| Compound | Space group | Theory | Result |
|---|---|---|---|
| TlPu(SO4)2 | C2/m | r²SCAN | average volume per atom 16 Å3/atom |
| SmAu3Al7 | R-3c | r²SCAN | elastic shear modulus 71.4 GPa; Young's modulus (Y) 177 GPa; Poisson's ratio (μ) 0.24; volumetric mass density 7.78 g/cm³; incompressibility K 112 GPa; elastic anisotropy index Aᵁ 0.22 |
| TmCoSn | Pnma | r²SCAN | single-crystal elastic constant C11 131 GPa; single-crystal elastic constant C12 44.5 GPa; single-crystal elastic constant C13 48.7 GPa; single-crystal elastic constant C22 175 GPa; single-crystal elastic constant C23 57.3 GPa; single-crystal elastic constant C33 125 GPa |
| Cs2CuCl2F4 | I4/mmm | r²SCAN | formation enthalpy -2.0 eV atom⁻¹ |